First-principles data

PBEsol on HSE06 geometries gives the N–Ga complex (N_O–Ga_Si) in α-quartz silicon(IV) oxide (No. 154) (charge +1, spin 1/2, about C1 symmetry, nucleus: O with 1 Si at 1.60 Å and 1 Ga at 1.77 Å, 2.67 Å from the atom with the most spin) an isotropic ¹⁷O hyperfine coupling a of -7.51 MHz, an axial ¹⁷O hyperfine coupling b (A∥ = a + 2b) of -2.23 MHz, a quadrupole coupling eQVzz/h of ¹⁷O of -4.60 MHz and a net spin on the atom (in its Voronoi cell) of 0.014 electrons.
transition-state theory on r2SCAN+rVV10 gives (tert-butyl)(dimethylamino)dimethylsilane adsorbed on bare ruthenium(0001) (A = 1.01 nm², P = 10 Pa) a log10 of the equilibrium fractional coverage by the intact molecule, ignoring reactions (250 °C) of -2.7.
r2SCAN ΔSCF predicts that an In atom (with a share of the trapped electrons; neighbours O at 2.16, 2.35, 2.35 and 2.64 Å; nearest metal Ga at 3.28 Å; 3.98 Å from the defect) at interstitial H (charge -1; as a hydroxyl; nearest metals In at 2.4 Å, Zn at 2.5 Å, Ga at 2.6 Å, Zn at 2.9 Å and In at 3.0 Å) in amorphous InGaZnO4 (remark: not checked against measurements; a learned potential made the glass; the structure isn't a minimum in HSE06; it may ionize in a larger cell; metals trap two of the electrons, and in HSE06 such forms are almost never as stable as charge +1; without the cell's charged background, about 0.2 eV higher per unit of positive charge) has a core-level In 3d binding-energy shift (relative to its element's mean in the defect-free film) of -0.78 eV.
HSE06 on r2SCAN geometries gives an In atom (neighbours O at 2.11, 2.12, 2.17, 2.20, 2.23 and 2.48 Å; nearest metal Ga at 3.01 Å; 5.54 Å from the defect) at an O vacancy (charge +1; the missing O was bonded to 2 Ga and 1 Zn; nearest metals Ga at 1.7 Å, Zn at 2.9 Å, Ga at 3.0 Å, Ga at 3.1 Å and Ga at 3.3 Å) in a-InGaZnO (In:Ga:Zn = 1:3:2) (remark: not checked against measurements; a learned potential made the glass; this method's Ga and In couplings were 30 to 70% too small in two measured radicals; the isotropic part lacks core polarization; this form is never the stable one in HSE06) an isotropic ¹¹⁵In hyperfine coupling of 47.9 MHz, a principal ¹¹⁵In hyperfine value (smallest in size) of 46.3 MHz, a principal ¹¹⁵In hyperfine value (middle in size) of 46.5 MHz and a principal ¹¹⁵In hyperfine value (largest in size) of 50.9 MHz.
ωB97M-V//ωB97X-D3(BJ) gives the gas-phase dissociative ionization e⁻ + SiF3(O2CH) → SiF3 + O2CH⁺ (rearranged) + 2 e⁻ (remark: not checked against measurements) a thermochemical threshold energy at 0 K of 12.95 eV.
scalar-relativistic LDA gives an isolated pair of neutral Zn and W atoms (lowest electronic state found, head-on collision, by centre-of-mass energy) (remark: not checked against measurements) a distance of closest approach (at 300 eV) of 0.870 Å, a distance of closest approach (at 1000 eV) of 0.654 Å and a distance of closest approach (at 3000 eV) of 0.480 Å.
r2SCAN with semicore states predicts that a Zn atom (bonded to 5 O at 1.90 to 2.48 Å) in a-InGaZnO (In:Ga:Zn = 1:3:6) (defect-free, melt-quenched sample 1) (remark: such values missed their lab check; a learned potential made the glass; the sign means little, as η is near 1) has a quadrupole coupling C_Q of ⁶⁷Zn of 15.0 MHz.
DFT-HSE06 gives an interstitial H atom in β-trisilicon tetranitride (net charge -1 e) (remark: its small supercell probably lowers the symmetry) a distance from H to Si (the 2 nearest Si) of 1.59 Å, a stretching force constant between H and Si (the 2 nearest Si) of 4.8 eV/Å², a distance from H to N (the 2 nearest N) of 2.09 Å, a stretching force constant between H and N (the 2 nearest N) of 4.6 eV/Å², a distance from H to N (the 3rd nearest N) of 2.10 Å and a stretching force constant between H and N (the 3rd nearest N) of 4.1 eV/Å².
RPBE predicts that a single Mo adatom on Mo(110) under 1.5% of biaxial tension (remark: the same calculation in r2SCAN+rVV10 missed its lab check on metal adatoms) has an adsorption energy from the free atom (negative if bound) of -4.726 eV.
DFT-r2SCAN predicts that interstitial Ni in monoclinic HfO2 (P21/c) has a Bader charge of the Ni atom (defect charge +3) of 1.30 e, a Bader charge of the Ni atom (defect charge +2) of 0.96 e, a Bader charge of the Ni atom (defect charge +1) of 0.69 e and a Bader charge of the Ni atom (defect charge 0) of 0.27 e.
r2SCAN+rVV10 predicts that polar orthorhombic (Pca21) Hf0.5Zr0.5O2 with Ca on 3.12% of the cation sites and compensating vacancies on 1.56% of the O sites ((001) film at -3% biaxial strain, one quasi-random Zr16Hf15CaO63 cell) (remark: not checked against measurements) has a lattice constant a of 5.095 Å, a lattice constant b of 4.894 Å and a lattice constant c of 5.191 Å.
DFT-HSE06 predicts that an O monovacancy close to the am-Al2O3/beta-Ga2O3(-201) heterointerface (5.4 Å from interface 2 in a-Al2O3, coordinated by 3 Al) (remark: one site in one model; this method missed its lab check) has an isotropic Al-27 hyperfine coupling of the atom with the most spin (charge state +1) of 1067.7 MHz.
DFT-HSE06 gives the Zn–Zn complex (Zn_Si–Zn_Si) in diamond cubic elemental silicon (No. 227) (charge +1, spin 1/2, about C2h symmetry, nucleus: Si with 3 Si at 2.33 to 2.36 Å and 1 Zn at 2.41 Å, 4.05 Å from the atom with the most spin, mean of 4 alike) (remark: probably depends on the cell's size; sensitive to the k-mesh; rough, as it's sensitive to the k-mesh; the isotropic part lacks core polarization) a principal ²⁹Si hyperfine value (smallest in size) of -1.15 MHz, a principal ²⁹Si hyperfine value (middle in size) of -1.46 MHz and a principal ²⁹Si hyperfine value (largest in size) of -17.2 MHz.
DFT-HSE06 predicts that orthorhombic La5Ni6In11 (No. 65) (DFT-r2SCAN optimised structure, c0 < a0 < b0) has a ballistic conductance per area (across the (111) plane) of 0.233 ×10¹⁵ S/m².
ωB97M-V//r2SCAN+rVV10 gives the etch step (*Ge)(*GeH)(*Si)SiH + H2O(g) → (*Ge)(*Si)SiH(OH) + *GeH2 (H2O breaking the Si-Ge dimer bond) on Si0.5Ge0.5(100) 2×1 with a single H bonded to each dimer atom (initial Si site coordination: 1 H at 1.49 Å + 1 Si at 2.36 Å + 2 Ge at 2.40/2.45 Å, A_cell = 1.22 nm²) (remark: r2SCAN+rVV10 missed its lab check on barriers; one random arrangement of the alloy) an activation barrier (from the adsorbed state) of 1.24 eV, a transition-state energy (relative to the separated reactants) of 1.05 eV, a reverse barrier of 1.84 eV and an overall barrier (largest rise from any state to a later one) of 1.24 eV.
rev-vdW-DF2//r2SCAN+rVV10 gives the etch step *RhCl + *Cl → RhCl2(g) (the Rh is an adatom, and takes Cl from the terrace) on Rh(111) with a terrace Cl density of 4.0 per nm² (0.99 nm^2 surface supercell) (remark: not checked against measurements; its electronic state is in doubt; r2SCAN+rVV10's magnetism here may be an artefact) a reaction energy (to the adsorbed products, before desorption) of -0.27 eV and a reaction energy (to the adsorbed product in its lowest form found) of -0.47 eV.
DFT-r2SCAN predicts that a near-interface C dangling bond with three Si back-bonds at SiO2 on both polar faces of 4H-SiC, in model 4 (0.8 Å into the 4H-SiC from interface 2, the C face, (000-1), of 4H-SiC against SiO2, total charge 0, reaction: C• + H2 → C-H + H) (remark: one path at one site in one model; the reactants have a lower arrangement; the products have a lower arrangement; the same calculation in HSE06 missed its lab check) has a reaction energy (final less initial state) of -0.33 eV.
HSE06 on r2SCAN+rVV10 geometries gives monoclinic (P21/c) Hf0.5Zr0.5O2 with Y on 6.25% of the cation sites and compensating vacancies on 1.56% of the O sites (clamped to the polar phase's (001) plane at 0% biaxial strain, in its own lowest orientation, one quasi-random Hf15Zr15Y2O63 cell) (remark: not checked against measurements) an energy relative to the polar Pca21 film of -44.3 meV per formula unit.
ωB97X-D3(BJ) gives gaseous MoOCl(NEt2) (name: chloro(diethylamido)oxomolybdenum) (remark: a ground state's spin is unsure) a Hirshfeld spin population on the Cl atom of 0.09 and a Hirshfeld spin population on the diethylamido ligand of 0.15.
DFT-r2SCAN gives Al on In's site with added H near the interface of amorphous Al2O3 on bixbyite In2O3(001) (6.6 Å into the bixbyite In2O3 from interface 1) (remark: one site in one model; not checked against measurements) a binding energy (positive if bound) relative to a free H atom (Fermi level at the VBM of bixbyite In2O3) of 4.17 eV, a binding energy (positive if bound) relative to a free H atom (Fermi level at mid-gap of bixbyite In2O3) of 3.66 eV and a binding energy (positive if bound) relative to a free H atom (Fermi level at the CBM of bixbyite In2O3) of 2.83 eV.
rev-vdW-DF2 predicts that the dissociation step *Ni(C2H5)Cl → *NiCl + *C2H5 on the (111) facet of Ni has a Ni-C distance in the transition state (breaking bond) of 2.72 Å, a magnitude of the transition state's imaginary frequency (rigid slab) of 37 cm-1, a net Bader charge on the adsorbate in the transition state of -0.32 e and a zero-point correction to the forward barrier of -0.01 eV.
HSE06 on r2SCAN+rVV10 geometries gives Mg/Hf co-doped zinc-blende GaN (4.17% Mg and 4.17% Hf, as fractions of cation sites) (stress-free, Ga44Mg2Hf2N48 SQS supercell, one configuration) (remark: not checked against measurements) a highest filled level relative to the wurtzite phase's (aligned at the anions) of 0.24 eV and a lowest empty level relative to the wurtzite phase's (aligned at the anions) of -0.20 eV.
DFT (LDA) predicts that wurtzite Al0.75Sc0.25N with La on 8.33% of the cation sites ((0001) film at +1% biaxial strain, one quasi-random Al32Sc12La4N48 cell) (remark: not checked against measurements) has a longitudinal sound speed along c at open circuit of 8.16 km/s.
DFT-r2SCAN gives antipolar orthorhombic (Pbca) ZrO2 with Y on 6.25% of the cation sites and compensating vacancies on 1.56% of the O sites (clamped to the polar phase's (001) plane at 0% biaxial strain, in its own lowest orientation, one quasi-random Zr30Y2O63 cell) (remark: not checked against measurements) an energy relative to the polar Pca21 film of -3.2 meV per formula unit.